First-principles data

Crystal & Symmetry & Method & Remark & Result \\
\hline
Mg11 Ni4 O16 Yb1 & I4/mmm, #139 & r²SCAN & - & highest magnetic moment on any atom 1.50 μB; spontaneous magnetization 0.00 T; modulus of the electron spin polarization P(EF) 0.00 %; energy gain of the FM state over the most stable alternative spin configuration -144 meV per magnetic atom \\
As1 Ba1 Ga1 Ge1 Mn1 Ni3 Zn1 & P4/nmm, #129 & r²SCAN & - & highest magnetic moment on any atom 3.87 μB; spontaneous magnetization 0.00 T; modulus of the electron spin polarization P(EF) 0.00 %; energy gain of the FM state over the most stable alternative spin configuration -428 meV per magnetic atom \\
Mo3 O10 Pa1 & P6mm, #183 & r²SCAN+U & - & highest magnetic moment on any atom 0.43 μB; spontaneous magnetization 0.19 T; energy gain of the FM state over the most stable alternative spin configuration 1 meV per magnetic atom \\
LiNbO3-type MnSnO3 & - & r²SCAN+U & - & highest magnetic moment on any atom 4.18 μB; spontaneous magnetization 0.00 T; energy gain of the FM state over the most stable alternative spin configuration -17 meV per magnetic atom \\
FeCN3H6S2 & C2/c, #15 & HSE06+D3 & - & highest magnetic moment on any atom 3.63 μB; spontaneous magnetization 0.00 T; energy gain of the FM state over the most stable alternative spin configuration -394 meV per magnetic atom \\
KFe2Ti4O11(OH) & C2/m & r²SCAN+U & - & highest magnetic moment on any atom 3.97 μB; spontaneous magnetization 0.00 T; energy gain of the FM state over the most stable alternative spin configuration -6 meV per magnetic atom \\
Nb5Fe2Al13 & I4/m & PBEsol & - & highest magnetic moment on any atom 2.38 μB; spontaneous magnetization 0.00 T; modulus of the electron spin polarization P(EF) 0.00 %; energy gain of the FM state over the most stable alternative spin configuration -106 meV per magnetic atom \\
Ni3 O8 P2 & R-3m, #166 & r²SCANh & - & highest magnetic moment on any atom 1.71 μB; spontaneous magnetization 0.00 T; energy gain of the FM state over the most stable alternative spin configuration -6 meV per magnetic atom \\
Mg1 S4 Sc1 V1 & P4_122, #91 & r²SCAN+rVV10 & the magnetic order is undecided & highest magnetic moment on any atom 1.72 μB; spontaneous magnetization 0.16 T; energy gain of the FM state over the most stable alternative spin configuration 0.6 meV per magnetic atom \\
Al2 Fe1 Pd1 & Fm-3m, #225 & r²SCAN & - & highest magnetic moment on any atom 1.91 μB; spontaneous magnetization 0.00 T; modulus of the electron spin polarization P(EF) 0.00 %; energy gain of the FM state over the most stable alternative spin configuration -111 meV per magnetic atom \\
Ir2 O1 S3 & Cm, #8 & r²SCAN+rVV10 & the magnetic order is undecided & highest magnetic moment on any atom 0.34 μB; spontaneous magnetization 0.02 T; energy gain of the FM state over the most stable alternative spin configuration -1 meV per magnetic atom \\
Ag1 F2 Mn1 O4 Sb1 & P-1, #2 & r²SCAN+U+rVV10 & the magnetic order is undecided & highest magnetic moment on any atom 2.57 μB; spontaneous magnetization 0.09 T; modulus of the electron spin polarization P(EF) 40 %; energy gain of the FM state over the most stable alternative spin configuration -5 meV per magnetic atom \\